{"formula": "hexagonal Ti (10-10) on orthorhombic FeAl3Si2 (100)", "xc": "r²SCAN+rVV10", "work of separation W_sep [J/m^2]": 4.06, "shortest interfacial contact distance [Å]": 2.57, "work function difference (Ti minus FeAl3Si2) [eV]": -0.61}
{"formula": "hexagonal Si3N4 (10-10) on cubic SnTe (111)", "xc": "r²SCAN+rVV10", "work of separation W_sep [J/m^2]": 1.30, "shortest interfacial contact distance [Å]": 2.12, "interfacial dipole energy [eV]": 1.28}
{"formula": "TiSi2 (001) [Cmcm] on rhombohedral MoS2 (0001)", "xc": "r²SCAN+rVV10", "remark": "this method failed a lab check: work of separation", "work of separation W_sep [J/m^2]": 0.58}
{"formula": "trigonal BaMg2Bi2 (0001) on cubic BAs (110)", "xc": "r²SCAN+rVV10", "work of separation W_sep [J/m^2]": 0.53, "shortest interfacial contact distance [Å]": 2.26, "interfacial dipole energy [eV]": -1.40}